Calculated properties

The Ga_{In}–Ga_{In} center in cubic diindium trioxide (charge +1, spin 1/2, on the In site with 6 O at a mean 2.18 Å and the In site with 6 O at a mean 2.19 Å, about C1 symmetry, nucleus: In with 6 O at 2.13 to 2.21 Å, 2.19 Å from the atom with the most spin) was studied in PBEsol on HSE06 geometries, where its quadrupole coupling eQVzz/h of ¹¹⁵In equals -86.5 MHz and its net spin on the atom (in its Voronoi cell) equals -0.007 electrons.

Within RPBE//rev-vdW-DF2, SiH2Br(a) → SiH2(a) + Br(a) on the Si-terminated (110) face of Mo5Si3 is found to have an activation barrier from the adsorbed reactant of 0.89 eV.

Within r2SCAN on r2SCAN+rVV10 geometries, a surface F atom (bonded to Si, and to Ti of the adsorbate; 0.1 Å above the adsorbate-free surface's top heavy atom) beside intact adsorbed Ti(NMe2)4 on fluorine-passivated Si(100)-2×1 surface with a single F on every dimer atom (coverage 0.85 × 10¹⁴ cm⁻²) (remark: partly dissociated, with a bond stretched by over 18%; at best metastable, as a reacted form is lower) is found to have a Bader charge of F (ground state) of -0.86 e and a Bader charge of F (with the core hole, counting its charge) of -0.10 e.

Within HSE06 on r2SCAN+rVV10 geometries, ZnO with dual cation substitution by Li (4.17%) and Al (4.17%) in the layered-hexagonal (h-BN-type) phase, layers held planar (cell and ions relaxed to zero stress, single Zn44Li2Al2O48 SQS cell) (remark: not checked against measurements) is found to have a highest filled level relative to the wurtzite phase's (aligned at the anions) of -0.03 eV and a lowest empty level relative to the wurtzite phase's (aligned at the anions) of 0.05 eV.

Within a mean-field microkinetic model on RPBE//rev-vdW-DF2 (worse than guessing on published processes), molybdenum thermal ALD on the Mo(110) surface by alternating Mo(C6H6)(CO)3 and H2O pulses (doses: 10 Pa for 2 s then 100 Pa for 10 s, with 5 s purges) (remark: this model missed its lab check; the model has no sink for the precursor's carbon, so any that stays limits growth; saturation is unsure, as dense layers rebuild the surface; self-limited growth, with solid C favoured; the precursor alone deposits more if its residues can form a compound; not yet steady; growth that counts as self-limited may still rise with the dose) is found to have a net Mo growth per cycle (200 °C) of 5.2 atoms/nm².

Within r2SCAN with a full core hole, an O atom (of a hydroxyl; neighbours Ga at 1.95 Å (which has 5 O), In at 2.16 Å (5 O); H at 0.975 Å; 0.98 Å from the defect) at interstitial H (charge +1; as a hydroxyl; nearest metals Ga at 2.4 Å, Ga at 2.4 Å, In at 2.8 Å, In at 2.9 Å and Ga at 3.0 Å) in amorphous oxide of In and Ga in the atomic ratio 1:1 (1 eV smearing, energy calibration from the experimental ZnO peak position) (remark: not checked against measurements; a learned potential made the glass; includes a lasting rearrangement of the glass) is found to have a peak cross-section of the O K-edge absorption (1st of 2 peaks) of 0.98 Mb and a peak cross-section of the O K-edge absorption (2nd of 2 peaks) of 1.24 Mb.

An O atom (bonded to 4 Zn; 2.87 Å from the defect) at interstitial H (charge -1; as H on metal; nearest metals Zn at 1.6 Å, In at 1.9 Å, Zn at 2.4 Å, Zn at 3.1 Å and Zn at 3.4 Å) in amorphous oxide of In and Zn in the atomic ratio 1:3 was studied in r2SCAN (remark: such values missed their lab check; a learned potential made the glass; usually not the lowest form at this charge), where its quadrupole coupling C_Q of ¹⁷O equals 3.05 MHz and its field-gradient asymmetry η equals 0.13.

Within rev-vdW-DF2, Al(CH3)2 adsorbed on Al-terminated RuAl(100) precovered with 1.9 tmm per nm² (1.07 nm² cell, tmm: trimethylenemethane) is found to have a net Bader charge on the adsorbate of 0.40 e, a work function change on adsorption of -0.05 eV and a highest harmonic wavenumber of the adsorbate of 3029 cm-1.

Within RPBE on r2SCAN geometries, the Ca_{Ni} defect in dinickel silicide [Pnma, No. 62] (most favorable crystallographically distinct site, rich conditions limited only by the pure elements or spontaneous vacancies, no other intermetallics or compounds included) (remark: not checked against measurements) is found to have a solution energy (Ni-rich, Ca from bulk Ca) of 2.49 eV and a solution energy (Si-rich, Ca from bulk Ca) of 1.72 eV.

the reaction CH3CH2OH* → CH3CH2O* + H* on Ir(111) precovered with 7.8 Cl per nm² (1.03 nm² cell) was studied in harmonic transition-state theory on RPBE//rev-vdW-DF2 (remark: the layer rearranges into a higher form than its reference, and a lower one may exist; the search may have missed a lower arrangement of the layer; the reactant is unbound in this method, so this means little), where its log10 of the forward rate constant in s⁻¹ (200 °C) equals -1.3, its log10 of the forward rate constant in s⁻¹ (300 °C) equals 1.1 and its log10 of the forward rate constant in s⁻¹ (400 °C) equals 2.9.

The removal of one surface atom as H2O(g) on tetragonal SrTiO3(001) with TiO2 termination, initially bare, after uptake of 2.5 HBr/nm² (periodic surface cell, 1.21 nm² in area) was studied in HSE06//r2SCAN+rVV10 (remark: not checked against measurements; a rebuilt layer, which a real surface needn't reach; an upper bound), where its removal energy (at the easiest site found, with any ligands taken from the surface) equals 1.44 eV.

Within PBEsol ΔSCF on r2SCAN+rVV10 geometries, a Cl atom (bonded to Si, and to Si of the surface) of intact adsorbed SiH2Cl2 on clean β-Si3N4(10-10) surface (coverage 0.76 × 10¹⁴ cm⁻²) (remark: not checked against measurements; at best metastable, as a reacted form is lower) is found to have a core-level Cl 2p3/2 binding-energy shift (relative to Cl bonded to Si in gaseous SiH2Cl2) of 0.23 eV.

the reaction CH3OH* → CH3* + OH* on Rh(211) precovered with 1.7 hfac per nm² (1.78 nm² cell, hfac: hexafluoroacetylacetonate) was studied in harmonic transition-state theory on RPBE//rev-vdW-DF2 (remark: the layer has a lower arrangement that the search missed; the search may have missed a lower arrangement of the layer), where its log10 of the forward rate constant in s⁻¹ (200 °C) equals -2.3, its log10 of the forward rate constant in s⁻¹ (300 °C) equals 0.5, its log10 of the forward rate constant in s⁻¹ (400 °C) equals 2.4 and its log10 of the backward rate constant in s⁻¹ (300 °C, per site at unit coverages) equals -5.6.

oxygen-vacancy–nitrogen complex near the interface of an amorphous Al2O3 film on amorphous InGaZnO4 (5.1 Å from interface 2 on the amorphous Al2O3 side) was studied in HSE06 (remark: one site in one model; one charge is only metastable; the defect moves or rebonds away from this site; a nearby site is lower; a lower state of another sort isn't counted; includes a wider rearrangement of the stack; an unsure charge correction; this method missed its lab check), where its transition level above valence band of amorphous InGaZnO4 (+4/+3) equals 3.02 eV.

Within RPBE//rev-vdW-DF2, the step CH3CH(CH3)OH* → CH3C(CH3)OH* + H* on hfac-precovered Ru(0001) (1.3 hfac/nm²) (1.59 nm² cell, hfac: hexafluoroacetylacetonate) is found to have an activation barrier from the adsorbed reactant of 1.28 eV.

the reaction Mo((CH3)3CN)2(N(CH3)2)2* → Mo((CH3)3CN)(N(CH3)2)2* + (CH3)3CN* on Si-terminated Mo3Si(110) was studied in optB88-vdW//rev-vdW-DF2 (remark: this method puts whole depositions too far uphill), where its reaction energy (each species adsorbed separately) equals -0.58 eV.

Within PBEsol on HSE06 geometries, the V_{C}–P_{Si} center in 3C-carborundum [F-43m, No. 216] (3C polytype, charge +2, spin 1/2, about C3v symmetry, nucleus: C with 1 P at 1.82 Å and 3 Si at 1.91 Å, 1.82 Å from the atom with the most spin, mean of 3 alike) is found to have an isotropic ¹³C hyperfine coupling a of 15.1 MHz, an axial ¹³C hyperfine coupling b (A∥ = a + 2b) of 5.49 MHz and a net spin on the atom (in its Voronoi cell) of 0.052 electrons.

An O atom (bonded to 3 In and 1 Zn; 3.12 Å from the defect) at an O vacancy holding one H (charge +1; as H on metal; the missing O was bonded to 2 In and 2 Zn; nearest metals Zn at 1.8 Å, In at 2.2 Å, In at 2.2 Å, Zn at 2.9 Å and Zn at 3.5 Å) in a-In–Ga–Zn–O with cation ratio In:Ga:Zn = 5:1:3 was studied in LAK on r2SCAN geometries (remark: such values missed their lab check; a learned potential made the glass), where its quadrupole coupling C_Q of ¹⁷O equals -1.45 MHz.

The Fe_{Ga}–C_{O} center in β-gallium sesquioxide [C2/m, No. 12] (charge +1, spin 2, on the Ga site with 6 O at a mean 2.00 Å and the O site with 3 Ga at a mean 1.87 Å, about Cs symmetry, nucleus: Ga with 3 O at 1.83 to 1.90 Å and 1 C at 1.99 Å, 3.32 Å from the atom with the most spin, mean of 2 alike) was studied in HSE06 (remark: may be spin-contaminated; the isotropic part lacks core polarization), where its principal ⁶⁹Ga hyperfine value (smallest in size) equals 7.99 MHz, its principal ⁶⁹Ga hyperfine value (middle in size) equals 12.0 MHz and its principal ⁶⁹Ga hyperfine value (largest in size) equals 14.9 MHz.

Within r2SCAN on HSE06 geometries, the Nb_{Si} defect in zincblende Si0.5Ge0.5 (an ordered alloy, charge -1, spin 1, about Td symmetry, nucleus: Si with 4 Ge at 2.38 to 2.40 Å, 3.96 Å from the atom with the most spin, mean of 12 alike) (remark: the isotropic part lacks core polarization) is found to have an isotropic ²⁹Si hyperfine coupling a of -24.8 MHz and an axial ²⁹Si hyperfine coupling b (A∥ = a + 2b) of -0.80 MHz.

a single Ir adatom on Co(0001) under 1.5% of biaxial compression was studied in transition-state theory on r2SCAN+rVV10 with RPBE's prefactor (remark: not checked against measurements; only a scale, as the barrier is under 3 kT), where its rate per path of hopping in the easiest direction (25 °C) equals 3.9e+11 s⁻¹.

Within r2SCAN on HSE06 geometries, As on Ge's site next to a vacancy of O in rutile GeO2 [P42/mnm] (charge 0, spin 1/2, about Cs symmetry, nucleus: O with 3 Ge at 1.85 to 1.94 Å, 1.94 Å from the atom with the most spin) (remark: this charge is never the stable one; in a test radical the isotropic part was over 25% off the all-electron value) is found to have an isotropic ¹⁷O hyperfine coupling a of -76.8 MHz and an axial ¹⁷O hyperfine coupling b (A∥ = a + 2b) of -10.2 MHz.

the dissociation of adsorbed SiHF3 into adsorbed SiHF2 and F on Mo/Si-terminated tetragonal MoSi2(110) was studied in harmonic transition-state theory on r2SCAN+rVV10//rev-vdW-DF2 (remark: the same calculation in rev-vdW-DF2 missed its lab check on barriers; it probably has a faster way to split), where its log10 of the forward rate constant in s⁻¹ (200 °C) equals -0.2, its log10 of the forward rate constant in s⁻¹ (300 °C) equals 2.0, its log10 of the forward rate constant in s⁻¹ (400 °C) equals 3.6, its log10 of the backward rate constant in s⁻¹ (300 °C, per site at unit coverages) equals 7.1 and its log10 of the reaction probability per collision from the gas (300 °C) equals -3.7.

the gas-phase oxidative addition Pt(CH3)2(CO) + CH3CH2I → Pt(C2H5)(CH3)2I(CO) was studied in CCSD(T)//ωB97X-D3(BJ) (remark: the same calculation in ωB97M-V missed its lab check on activation energies; backside and radical paths weren't searched; its basis overbinds saddles with such heavy atoms, so the barrier is probably too low), where its activation enthalpy at 298 K (from separated reactants, singlet path) equals 21.2 kJ/mol.

Within r2SCAN+rVV10, Ta/Hf(0001) (single adatom, B step, triangular microfacet) (remark: the adatom is metastable, as it's lower once it enters or rearranges the surface; the slab's magnetism may be an artefact) is found to have an energy at the step's foot relative to the terrace of -1.253 eV.

Within r2SCAN, Zn at the coincidence interface of Cu(001) with TiN(001) (one solute atom per 0.83 nm², matched at 13:9 surface cells, rotated by 33.7°, TiN strained by 1.5% and 1.5%) (remark: not checked against measurements; an idealized interface, with no sites tried inside the TiN) is found to have a free-surface segregation energy from a substitutional site in bulk Cu (negative if bound) (solute on the TiN fracture surface) of 1.51 eV.

The V_{Al}–Ga_{Al} center in α-aluminum(III) oxide (-2 charge state, S = 1/2, symmetry close to C1) was studied in HSE06, where its net spin on all the Al atoms equals -0.02 electrons, its net spin on all the Ga atoms equals 0.00 electrons and its net spin on all the O atoms equals 1.02 electrons.

A C atom (in C4H13HfN2O; bonded to 3 H and N; one of 4 alike) of the adsorbed product of the step O-Hf(NMe2)3* + H2O → O-Hf(NMe2)2(OH)* + HNMe2 (earlier: Hf(NMe2)4 binds at O-H and loses NMe2 as HNMe2) on hydroxylated m-ZrO2(001) slab with 7.5 bridge-bonded OH per nm² of surface (coverage 0.93 × 10¹⁴ cm⁻²) was studied in r2SCAN ΔSCF on r2SCAN+rVV10 geometries (remark: its lab check passed, but had no case like this; the product may have lower forms), where its core-level C 1s binding energy (from the vacuum level of the adsorbate-free surface, calibrated to one measured line) equals 290.45 eV.

Within r2SCAN+rVV10//rev-vdW-DF2, CH2CCHCCH adsorbed on Al-terminated NiAl(100) (remark: the same calculation in rev-vdW-DF2 missed its lab check on binding energies) is found to have a harmonic free energy of adsorption at 10 Pa (200 °C) of -3.31 eV, a harmonic free energy of adsorption at 10 Pa (300 °C) of -2.99 eV and a harmonic free energy of adsorption at 10 Pa (400 °C) of -2.66 eV.

one chlorine atom introduced into the amorphous Ru70Ta30 structure (averaged over structural models, ZPE neglected) was studied in PBEsol on rescaled r2SCAN geometries (remark: not checked against measurements; a most stable site has a host atom moved to another place, and a lower one may have been missed; a learned potential made the glass), where its solution energy at the most stable site (per atom, from Cl2 gas) equals 0.71 eV.

Interstitial Pd diffusion in cubic indium monophosphide [F-43m, No. 216] (path: the lowest for long-range travel, charge 0) was studied in HSE06, where its migration barrier equals 0.59 eV.

One N2 molecule in amorphous phase of Y2O3 (bottleneck of one cell, d(center–nearest atom) = 1.82 Å in the unperturbed host, guest–host d_min = 2.18 Å for N···O) was studied in r2SCAN on r2SCAN+rVV10 geometries (remark: not checked against measurements; a learned potential made the glass; bonds of the glass change; the gas is partly an ion, which semilocal DFT favours; a lower path may be missing), where its barrier to permeation (highest point of the easiest path through the glass, relative to the free gas) equals 3.59 eV and its barrier to diffusion (highest point of the easiest path through the glass, relative to the lowest site) equals 2.51 eV.